DFT results

r2SCAN predicts that Zn2SnGeP4 (space group I-4) (remark: signs depend on the cell's orientation) has a linear electro-optic coefficient r63 of 2.51 pm/V, a linear electro-optic coefficient r41 of 2.49 pm/V, a linear electro-optic coefficient r51 of 0.41 pm/V and a linear electro-optic coefficient r13 of 0.37 pm/V.

r2SCAN predicts that half-Heusler LuNiSb (space group F-43m) (remark: signs depend on the cell's orientation) has a linear electro-optic coefficient r41 of 2.40 pm/V.

r2SCAN predicts that Li2ZnGeS4 (space group Pc) (remark: signs depend on the cell's orientation) has a linear electro-optic coefficient r23 of 0.13 pm/V, a linear electro-optic coefficient r33 of 0.07 pm/V, a linear electro-optic coefficient r51 of 0.04 pm/V and a linear electro-optic coefficient r42 of 0.03 pm/V.

r2SCAN gives Ba4CaCu2O6(CO3) (space group Amm2) (remark: Its Cu is formally divalent, but has no moment here. Opposed spins weren't tried, and may lie lower and have a far wider gap, so this state and its values may be false; signs depend on the cell's orientation) a linear electro-optic coefficient r13 of 0.97 pm/V, a linear electro-optic coefficient r51 of 0.76 pm/V, a linear electro-optic coefficient r33 of -0.53 pm/V, a linear electro-optic coefficient r42 of 0.17 pm/V and a linear electro-optic coefficient r23 of 0.06 pm/V.